## decomposition of surface-bound CHCHCCH to surface-bound CHCHCC and hydrogen adatom on Cu(111)
harmonic transition-state theory on rev-vdW-DF2 results
remark: this method missed its lab check on barriers
log10 k_f(200 °C) in s⁻¹: 0.8
log10 k_f(300 °C) in s⁻¹: 3.1
log10 k_f(400 °C) in s⁻¹: 4.7
log10 of the reverse rate constant in s⁻¹ at 300 °C, per site at unit coverages: 5.3

## HF2⁻ attack on SiH(SiH3)2-H (a cluster representing silicon) with Si–H cleavage in water, 6 further explicit waters, etchant at 1 mol/L, associative path
PBE0-D3(BJ)/SMD//B3LYP-D4 results
remark: this method missed its lab check; the change with temperature is unreliable
log10(k_Eyring/s⁻¹) per bond at 80 °C with 1 mol/L etchant: -0.6

## Σ7 (0001) twist grain boundary in hcp Ru
DFT (r2SCAN) results
remark: not checked against measurements
work of separation: 4.52 J m⁻²

## Cu_5 cluster on α-cristobalite SiO2(101) functionalized with Cl at 4.9 per nm², lowest flat-lying form
r²SCAN+rVV10 results
remark: the flat form isn't level
minimum Cu-Cu interatomic distance in the cluster: 2.30 Å
d_min(Cl_surf): 2.39 Å
overall charge state of the cluster from Bader charge analysis: 0.04 e
cluster net spin magnetic moment from Hirshfeld analysis: 0.8 Bohr magnetons
metal–support adhesion energy of the whole cluster, with the free cluster held in its adsorbed shape (positive if bound): 1.05 eV

## second intermediate in the cleavage of the Si–N bond of the SiCN cluster model Si(OH)3-NHCH3 by OH⁻ in aqueous solution, 3 further explicit waters, etchant at 1 mol/L, associative path; at this point: adduct
ωB97M-V/SMD//B3LYP-D4 results
Wiberg bond index (WBI) for the Si-N bond to the departing group: 0.37
IAO charge on the central Si atom: 1.84 e
partial charge on the leaving nitrogen from intrinsic atomic orbital analysis: -0.61 e

## ligand-exchange pathway from CuCl + AlH(CH3)2 to CuH + Al(CH3)2Cl in the gas phase
ωB97X-D3(BJ) results
r(Cu–H) for the bond formed in the first product: 1.49 Å
Mayer's bond order for the new copper-hydrogen bond in the first-listed product: 1.02
Hirshfeld charge q(Cu) in the first product: 0.20 e
Al-Cl distance (new bond, second product): 2.11 Å
Mayer bond order of the new Al-Cl bond in the second product: 1.14
charge on the aluminum centre in the second product by Hirshfeld partitioning: 0.58 e

## S on Se's site in free-standing monolayer SnSe (puckered)
hybrid DFT (HSE06) results
remark: a lower bound, as the guest's own compounds aren't counted; not checked against measurements
defect formation energy in the neutral charge state, Sn-rich limit, α-S reference: -0.79 eV
defect formation energy in the neutral charge state, Se-rich limit, α-S reference: -0.01 eV

## CuAl2 (I4/mcm), interstitial S, under 1 bar of S2, if no compound forms
r²SCAN+rVV10 on rescaled r²SCAN geometries results
remark: not checked against measurements
log10 of the sulfur solubility (atoms per host atom) at 400 °C: -3.1
log10 of the sulfur solubility (atoms per host atom) at 800 °C: -3.9

## amorphous In-Ga-Zn oxide (In:Ga:Zn = 1:2:1), O atom (bonded to 1 In and 2 Ga; 3.74 Å from the defect) at an O vacancy (charge +2; the missing O was bonded to 1 In and 2 Ga; nearest metals Ga at 2.0 Å, In at 2.4 Å, Ga at 2.6 Å, Zn at 2.6 Å and In at 3.2 Å)
DFT (r2SCAN) results
remark: such values missed their lab check; a learned potential made the glass; includes a lasting rearrangement of the glass
¹⁷O QCC (C_Q): 6.14 MHz
asymmetry parameter of the nuclear quadrupole interaction: 0.31

## a free-standing (101) film of 8 cation layers cut from polar orthorhombic (Pca21) Hf0.5Zr0.5O2, polar axis c, Hf and Zr in alternate planes, at -1.5% biaxial strain, bare, faces named by its polarization as cut
r²SCAN+rVV10 results
remark: not checked against measurements; the film left that phase as it relaxed, and what it became depends on the search
d_1,2 (cation layers numbered from the P+ surface): 1.577 Å
d_2,3 (cation layers numbered from the P+ surface): 1.990 Å
d_3,4 (cation layers numbered from the P+ surface): 1.938 Å
d_4,5 (cation layers numbered from the P+ surface): 1.816 Å
d_5,6 (cation layers numbered from the P+ surface): 1.875 Å
d_6,7 (cation layers numbered from the P+ surface): 2.074 Å

## Cl(ads) on bare Ti(0001), atomic adsorption, coverage 0.84 per nm²
r²SCAN+rVV10 results
remark: the slab's magnetism is unchecked; the slab's magnetism is probably much exaggerated
adsorbate-induced work-function shift, Δφ: -0.01 eV
magnitude of the net Hirshfeld spin moment on the adsorbate: 0.15 Bohr magnetons

## amorphous phase of InGaZnO4 (270 K/ps quench), Zn atom (bonded to 4 O; 3.77 Å from the defect) at interstitial H (charge +1; as a hydroxyl; nearest metals Ga at 2.3 Å, Ga at 2.7 Å, Zn at 2.7 Å, In at 2.8 Å and Zn at 3.0 Å)
DFT (r2SCAN) results
remark: such values missed their lab check; a learned potential made the glass
⁶⁷Zn quadrupolar coupling constant C_Q: -25.7 MHz
asymmetry parameter of the nuclear quadrupole interaction: 0.81